First-principles data

When OsMoTa2 [Fm-3m, no. 225] is calculated with r²SCAN, the incompressibility is 280 GPa.

When 3R-WS2 [R3m] is calculated with r2SCAN+rVV10, the incompressibility is 61 GPa. In experiments on WS2 (P63/mmc), the bulk modulus is 61 GPa.

When Ag2Pt5V [I4/mmm, no. 139] is calculated with PET-OMat-S (machine-learned potential), the incompressibility is 180 GPa.

When CoPtPd2 [Pmm2] is calculated with EAM (force field), the incompressibility is 243 GPa.

We ran r²SCAN on AlNi2Pd [P4/mmm, no. 123] and found that its incompressibility is 193 GPa.

When CrV3C4 [P4/mmm, no. 123] is calculated with HSEsol, the incompressibility is 369 GPa.

When CuLi2Cl3 [I4/mmm, no. 139] is calculated with MACE-MPA-0 (machine-learned potential), the incompressibility is 38 GPa.

When Cr2PbSrO8 [I-4m2, no. 119] is calculated with HSE, the incompressibility is 61 GPa.

We ran PET-OMAD-S (machine-learned potential) on Al3Ga4Sb2As5 [Imm2, no. 44] and found that its incompressibility is 59 GPa.

We ran SevenNet-l3i5 (machine-learned potential) on AcCsS2 [P63/mmc, no. 194] and found that its incompressibility is 30 GPa.

When Cr2V3 [I4/mmm, no. 139] is calculated with SevenNet-l3i5 (machine-learned potential), the incompressibility is 240 GPa.

We ran SevenNet-0+D3(BJ) (machine-learned potential) on CHP5O3 [Cc, no. 9] (remark: doubtful: it relaxed to a cell whose proportions differ from the given one's by over 8%) and found that its incompressibility is 33 GPa.

When In6P4SbAs [C222, no. 21] is calculated with GGA-PBEsol, the incompressibility is 59 GPa.

When ScHgIn2 [P4/mmm] is calculated with MACE-MPA-0 (machine-learned potential), the incompressibility is 59 GPa.

When ordered MgS0.5Se0.5 [P3m1, no. 156] is calculated with SevenNet-l3i5 (machine-learned potential), the incompressibility is 50 GPa.

When CdK2H4 [I4/mmm, no. 139] (using the K2MgH4 cell parameters) is calculated with GGA-PBEsol, the incompressibility is 32 GPa.